With TASK, we obtain for an N vacancy with added O near the Al2O3/Al0.25Ga0.75N(0001) interface (1.5 Å into the Al0.25Ga0.75N from interface 1, the Ga face, (0001), of Al0.25Ga0.75N against Al2O3) (remark: one site in one model; shallow levels aren't counted) a stable charge state q at EF = EV (Al0.25Ga0.75N) of 1 e and a stable charge state for the Fermi level at the Al0.25Ga0.75N conduction band minimum of -1 e. Calculations on the reaction SnBr* + F* + HBr(g) → SnBr2* + HF(g) at a top Sn atom (originally bonded to 6 F) on SnF4(001) surface (1.65 nm² cell) with HSE06-D3(BJ)//r2SCAN+rVV10 (remark: not checked against measurements; a state may be metastable) yield a reaction energy of the ligand's uptake of 0.42 eV. With HISS, we obtain for Sn on Hf's site next to interstitial H in monoclinic HfO2 [P21/c] (net spin 0 μB at charge -1 and 1 μB at charge -2, in a metastable form at charge -1) (remark: one charge is never the lowest (negative U); the pair isn't bound at some charges) a mass-weighted atomic displacement between the relaxed -1 and -2 charge states of 2.75 amu^½ Å and a largest atomic displacement between the -1 and -2 charge states of 0.24 angstrom. Calculations on the reaction CH3CH(CH2)N* → CH3CH(CH)N* + H* on Co/Si-terminated CoSi2(110) with rev-vdW-DF2 (remark: this method missed its lab check) yield an activation barrier relative to the adsorbed reactant of 0.44 eV.